DFT results

germanium in Fd-3m, ordered substitutional alloy with Al occupying 1/16 of the Ge sites, F-43m Ge15Al cell, zero net charge, [111] tensile loading, transverse and shear stresses relaxed by RPBE → true tensile stress (at 15% tensile strain) 10.8 GPa, true tensile stress (at 17.5% tensile strain) 11.3 GPa, true tensile stress (at 20% tensile strain) 11.0 GPa
osmium in P6_3/mmc, [2-1-10] tensile deformation with full transverse and shear relaxation by RPBE → true tensile stress (at 1% tensile strain) 5.87 GPa, true tensile stress (at 2.5% tensile strain) 13.6 GPa, true tensile stress (at 5% tensile strain) 23.7 GPa, true tensile stress (at 7.5% tensile strain) 30.9 GPa, true tensile stress (at 10% tensile strain) 35.1 GPa, true tensile stress (at 12.5% tensile strain) 36.1 GPa
W in Im-3m, ordered alloy with Pt on 1 of 16 W sites, neutral W15Pt cell of symmetry Pm-3m, in tension along [100], other stresses relaxed by DFT-r2SCAN → true tensile stress (at 15% tensile strain) 23.3 GPa, true tensile stress (at 16.2% tensile strain) 23.2 GPa, true tensile stress (at 17.5% tensile strain) 21.9 GPa
nickel monosilicide in Pnma, MnP structure with b < a < c, strained uniaxially along the (010) normal, no lateral cell relaxation by RPBE (remark: not well converged with the k-mesh, so an early peak may not be real) → true tensile stress (at 1.2% tensile strain) 2.36 GPa, true tensile stress (at 3% tensile strain) 5.74 GPa, true tensile stress (at 6% tensile strain) 10.9 GPa, true tensile stress (at 9% tensile strain) 15.5 GPa, true tensile stress (at 12% tensile strain) 19.6 GPa
niobium trialuminide in I4/mmm, D022 structure, [001] tensile loading, all other stress components relaxed to zero by RPBE (remark: past the first instability in r2SCAN) → true tensile stress (at 17.5% tensile strain) 26.6 GPa, true tensile stress (at 20% tensile strain) 27.6 GPa, true tensile stress (at 22.5% tensile strain) 28.1 GPa, true tensile stress (at 25% tensile strain) 28.2 GPa, true tensile stress (at 27.5% tensile strain) 27.9 GPa, true tensile stress (at 30% tensile strain) 27.3 GPa
gallium antimonide in F-43m, constant hydrostatic P = 4 GPa, tension ∥ [100], other σij relaxed, σ and ε referenced to the state under P alone by DFT-PBEsol → true tensile stress (at 15% tensile strain) 10.1 GPa, true tensile stress (at 17.5% tensile strain) 11.4 GPa, true tensile stress (at 20% tensile strain) 12.3 GPa, true tensile stress (at 22.5% tensile strain) 12.9 GPa, true tensile stress (at 23.8% tensile strain) 13.0 GPa, true tensile stress (at 25% tensile strain) 13.0 GPa
sodium chloride in Fm-3m, [111] tensile deformation with full transverse and shear relaxation by RPBE (remark: past the first instability in r2SCAN) → true tensile stress (at 37.5% tensile strain) 9.16 GPa, true tensile stress (at 40% tensile strain) 9.36 GPa, true tensile stress (at 42.5% tensile strain) 9.50 GPa, true tensile stress (at 45% tensile strain) 9.60 GPa, true tensile stress (at 47.5% tensile strain) 9.64 GPa, true tensile stress (at 50% tensile strain) 9.63 GPa
tantalum nitride in P-6m2, structure type WC, tensile axis ∥ [2-1-13], other σij = 0 by RPBE → true tensile stress (at 1% tensile strain) 5.28 GPa, true tensile stress (at 2.5% tensile strain) 12.5 GPa, true tensile stress (at 5% tensile strain) 22.6 GPa, true tensile stress (at 7.5% tensile strain) 30.4 GPa, true tensile stress (at 10% tensile strain) 36.2 GPa, true tensile stress (at 12.5% tensile strain) 39.8 GPa
zinc sulfide in P6_3mc, wurtzite phase, under uniaxial tensile stress in the [10-10] direction by DFT-PBEsol → true tensile stress (at 15% tensile strain) 12.1 GPa, true tensile stress (at 16.2% tensile strain) 12.4 GPa, true tensile stress (at 16.9% tensile strain) 12.5 GPa, true tensile stress (at 17.5% tensile strain) 12.4 GPa, true tensile stress (at 18.8% tensile strain) 12.0 GPa, true tensile stress (at 20% tensile strain) 9.57 GPa
palladium in Fm-3m, [100] tensile deformation with full transverse and shear relaxation by DFT-r2SCAN (remark: a lower, probably false magnetic state was set aside; past the first instability in r2SCAN) → true tensile stress (at 7.5% tensile strain) 5.59 GPa, true tensile stress (at 10% tensile strain) 8.23 GPa, true tensile stress (at 12.5% tensile strain) 11.2 GPa, true tensile stress (at 15% tensile strain) 14.1 GPa, true tensile stress (at 17.5% tensile strain) 16.7 GPa, true tensile stress (at 20% tensile strain) 18.9 GPa
silica in P4_12_12, α-cristobalite structure, tension along [110] under uniaxial stress by DFT-r2SCAN (remark: the structure may change to another form before the highest stress; past the first instability in r2SCAN) → true tensile stress (at 37.5% tensile strain) 45.1 GPa, true tensile stress (at 40% tensile strain) 49.3 GPa, true tensile stress (at 42.5% tensile strain) 53.4 GPa, true tensile stress (at 45% tensile strain) 57.3 GPa, true tensile stress (at 47.5% tensile strain) 60.9 GPa, true tensile stress (at 50% tensile strain) 64.3 GPa
lanthanum oxide in P-3m1, A-type structure, pulled in tension along [2-1-10], other stress components fully relaxed by DFT-PBEsol → true tensile stress (at 1% tensile strain) 0.90 GPa, true tensile stress (at 2.5% tensile strain) 2.29 GPa, true tensile stress (at 5% tensile strain) 4.42 GPa
trinickel silicide in Pm-3m, L1_2 structure, uniaxial tension along [111], all other stress components relaxed by DFT-PBEsol → true tensile stress (at 1% tensile strain) 3.54 GPa, true tensile stress (at 2.5% tensile strain) 8.48 GPa, true tensile stress (at 5% tensile strain) 15.6 GPa, true tensile stress (at 7.5% tensile strain) 21.6 GPa
hafnium in P6_3/mmc, [10-10] tensile deformation with full transverse and shear relaxation by DFT-r2SCAN → true tensile stress (at 1% tensile strain) 1.56 GPa, true tensile stress (at 2.5% tensile strain) 3.72 GPa, true tensile stress (at 5% tensile strain) 6.91 GPa
zirconium carbide in Fm-3m, [110] tensile deformation with full transverse and shear relaxation by DFT-PBEsol (remark: past the first instability in r2SCAN) → true tensile stress (at 30% tensile strain) 54.4 GPa, true tensile stress (at 32.5% tensile strain) 53.8 GPa, true tensile stress (at 35% tensile strain) 49.4 GPa
molybdenum disulfide in P6_3/mmc, polytype 2H, tensile axis [10-10], other σij = 0 by r2SCAN+rVV10 → true tensile stress (at 30% tensile strain) 25.0 GPa
silicon carbide in F-43m, [211] tensile deformation with full transverse and shear relaxation by RPBE → true tensile stress (at 1% tensile strain) 4.37 GPa, true tensile stress (at 2.5% tensile strain) 10.7 GPa, true tensile stress (at 5% tensile strain) 20.4 GPa, true tensile stress (at 7.5% tensile strain) 29.1 GPa, true tensile stress (at 10% tensile strain) 36.3 GPa, true tensile stress (at 12.5% tensile strain) 41.8 GPa
gallium arsenide in F-43m, ordered substitutional alloy with Se occupying 1/8 of the As sites, F-43m Ga8As7Se cell, zero net charge, [111] tensile loading, transverse and shear stresses relaxed by RPBE → true tensile stress (at 1% tensile strain) 0.70 GPa, true tensile stress (at 2.5% tensile strain) 1.88 GPa, true tensile stress (at 5% tensile strain) 3.72 GPa, true tensile stress (at 7.5% tensile strain) 5.43 GPa, true tensile stress (at 10% tensile strain) 6.76 GPa, true tensile stress (at 11.2% tensile strain) 7.13 GPa
cobalt aluminide in Pm-3m, [221] tensile deformation with full transverse and shear relaxation by DFT-r2SCAN (remark: run without spin, though a magnetic state lies lower at the highest stress) → true tensile stress (at 15% tensile strain) 31.5 GPa
tin disulfide in P-3m1, 1T phase, [10-10] uniaxial tensile loading, remaining stresses relaxed to zero by r2SCAN+rVV10 → true tensile stress (at 1% tensile strain) 1.21 GPa, true tensile stress (at 2.5% tensile strain) 2.90 GPa, true tensile stress (at 5% tensile strain) 5.39 GPa, true tensile stress (at 7.5% tensile strain) 7.45 GPa, true tensile stress (at 10% tensile strain) 9.04 GPa, true tensile stress (at 12.5% tensile strain) 10.1 GPa
zirconium nitride in Fm-3m, constant hydrostatic P = 8 GPa, tension ∥ [100], other σij relaxed, σ and ε referenced to the state under P alone by DFT-PBEsol → true tensile stress (at 1% tensile strain) 5.74 GPa, true tensile stress (at 2.5% tensile strain) 13.3 GPa, true tensile stress (at 5% tensile strain) 23.6 GPa, true tensile stress (at 7.5% tensile strain) 31.0 GPa
boron arsenide in F-43m, relaxed [111] tensile loading at a fixed hydrostatic pressure of −2 GPa, stress and strain measured from equilibrium at that pressure by RPBE → true tensile stress (at 1% tensile strain) 2.87 GPa, true tensile stress (at 2.5% tensile strain) 6.85 GPa, true tensile stress (at 5% tensile strain) 12.6 GPa, true tensile stress (at 7.5% tensile strain) 17.2 GPa, true tensile stress (at 10% tensile strain) 20.5 GPa, true tensile stress (at 12.5% tensile strain) 22.3 GPa
germanium telluride in R3m, polar rhombohedral structure, in uniaxial strain normal to (11-20), lateral lattice held by DFT-PBEsol (remark: past the first instability in r2SCAN) → true tensile stress (at 24% tensile strain) 10.2 GPa, true tensile stress (at 27% tensile strain) 10.2 GPa, true tensile stress (at 30% tensile strain) 10.1 GPa, true tensile stress (at 33% tensile strain) 9.73 GPa
titanium trialuminide in I4/mmm, D022 structure, [001] tensile loading, all other stress components relaxed to zero by DFT-r2SCAN (remark: past the first instability in r2SCAN) → true tensile stress (at 22.5% tensile strain) 27.0 GPa, true tensile stress (at 25% tensile strain) 27.5 GPa, true tensile stress (at 27.5% tensile strain) 27.6 GPa, true tensile stress (at 30% tensile strain) 27.4 GPa, true tensile stress (at 32.5% tensile strain) 26.8 GPa